Computed values

Task: estimate the G0W0@r²SCAN + r²SCAN relaxation energies result for Sn on Se's site in Zn4SeS3 in P-43m (an ordered alloy) (remark: the host's gap may be too narrow; not converged with the cell's size; not checked against measurements).
Answer: (-/2-) level relative to the valence band maximum 2.99 eV

Task: estimate the DFT-r2SCAN result for the recoil ejection of ZrF from the surface of initially bare monoclinic ZrO2(-111), then modified (O replaced by 2 F: 6.8 per nm²) (kick along the outward normal to the group ZrF as a whole with ligands that it shared with its neighbours, which has 4 Zr-O, 3 Zr-F and 1 F-Zr bonds to the surface and whose Zr lies 2.95 Å below the highest atom, 1.33 nm² cell at 0 K).
Answer: average net atomic charge (Bader) per F atom bonded to it before the recoil is applied -0.79 e, average net atomic charge (Bader) per O atom bonded to it before the recoil is applied -1.32 e and average net atomic charge (Bader) per Zr atom bonded to it before the recoil is applied 2.77 e

Q: What does ωB97M-V/C-PCM//B3LYP-D4 give for aqueous-phase rupture of the Si–O linkage by the OH⁻ ion in gallium silicate modeled as the cluster SiF3-OGa(OH)2(H2O) (plus 3 explicit H2O, etchant conc. 1 M, proceeding associatively) (remark: this method missed its lab check; the change with temperature is unreliable; the vibrations don't confirm a saddle; the metal has fewer neighbors than in many solids, so may react far more easily than its film; the metal may hold too few waters; forms with a further bridge, which can be much lower, were left out)?
A: The log10(k_Eyring/s⁻¹) per bond at 80 °C with 1 mol/L etchant is 7.9.

Q: What does ωB97M-V//r²SCAN+rVV10 give for the etch step HF(g) → F (on 1 W) + H (on 1 O) (HF splitting its H-F bond, starting over W and O) on clean (001) facet of m-WO3 (1.08 nm² slab cell) (remark: not checked against measurements; the product is barely a minimum)?
A: The ΔE_rxn (separated reactants → product) is -0.60 eV.

Q: What does DD-PBE0 on HSE06 geometries give for Si at the B position complexed with a missing B atom (Si_B–v_B) in hexagonal BN (at the measured lattice, charge -1, spin 1/2, about C1 symmetry, nucleus: N with 3 B at 1.44 to 1.47 Å, 2.44 Å from the atom with the most spin)?
A: The isotropic ¹⁴N hfcc is 11.2 MHz, the dipolar hyperfine coupling T of ¹⁴N (A∥ = A_iso + 2T) is 1.87 MHz, the e²Qq/h (¹⁴N) is -0.19 MHz and the net spin within the atom's Voronoi cell is 0.029 electrons.

Q: What does PW6B95-D3(BJ)//ωB97X-D3(BJ) give for the gas-phase silylation MoCp2Cl2 + SiH4 → Mo(SiH3)CpCl2 + CpH (remark: not checked against measurements)?
A: The ΔH‡ (298 K, triplet path, vs. separated reactants) is 194.7 kJ mol⁻¹.

Task: estimate the LAK on r²SCAN geometries result for an O atom (bonded to 1 In and 2 Ga; 2.69 Å from the defect) (the lower in coupling of 2 such) at an O vacancy holding one H (charge +1; as H on metal; the missing O was bonded to 3 Ga; nearest metals Ga at 1.9 Å, Ga at 2.3 Å, Ga at 2.7 Å, Ga at 2.9 Å and Ga at 2.9 Å) in non-crystalline In-Ga oxide of metal composition In:Ga = 1:2 (remark: such values missed their lab check; a learned potential made the glass).
Answer: electric quadrupole coupling constant C_Q of the O-17 nucleus 3.09 MHz

Task: estimate the r²SCAN+rVV10 result for the band of the symmetric C-H stretch of CH3 bonded to N (5 modes per cell) at the reacting site after the step Ti(NMe2)4 → Ti(NMe2)3* + NMe2* on clean Ir(111) surface (1.0 nm² per periodic cell) (remark: the product may have lower forms).
Answer: average interatomic distance in the bonds that stretch 1.102 Å and Cartesian harmonic force constant k coupling the two atoms along their bond 27.3 eV/Å²

Q: What does HSE06-D3//r²SCAN+rVV10 give for CHF3 adsorbed on bare Si0.5Ge0.5(100), with buckled dimers (p(2×2)) (coverage 0.82 per nm², intact) (remark: the same calculation in r2SCAN+rVV10 missed its lab check; one random arrangement of the alloy)?
A: The adsorption energy, negative when adsorption is favourable is -0.23 eV.

Task: estimate the PBEsol ΔSCF on r²SCAN+rVV10 geometries result for an N atom (in C6H18HfN3; bonded to 2 C and Hf; one of 3 alike) of the adsorbed product of the step O-H* + HfCp(NMe2)3 → O-Hf(NMe2)3* + CpH on hydroxylated α-cristobalite SiO2(101) (single silanols, 4.9 OH/nm²) (at a coverage of 0.61/nm²) (remark: not checked against measurements; the product may have lower forms).
Answer: nitrogen 1s core-electron binding-energy shift relative to N bonded to 2 C and Hf in gaseous HfCp(NMe2)3, averaged over 3 such atoms 0.22 eV

Task: estimate the HSE06-D3(BJ)//r²SCAN+rVV10 result for the etch step (*Ge)(*GeH)2Ge• + SF4(g) → (*Ge)(*GeH)2GeF + SF3(g) (the dangling bond taking F from SF4) on H/Ge(110) at a coverage of one H on every top-layer Ge atom (A_cell = 1.36 nm²) (remark: not checked against measurements; a structure isn't fully relaxed; its electronic state is in doubt).
Answer: E_des of the gaseous product 0.25 eV

Q: What does DFT-r2SCAN give for lanthanum- and silicon-doped Pca2_1 HfO2 with the two dopants on 12.5% and 6.25% of the cation sites respectively and 3.12% of the O sites vacant for charge compensation (unstressed, disorder represented by a single Hf26La4Si2O62 quasirandom cell)?
A: The average clamped static dielectric constant is 24.2, the static dielectric constant along the long a axis at fixed strain is 22.0, the κ along b (static, fixed strain) is 25.9 and the polar-axis (c) static dielectric constant, strain-clamped is 24.9.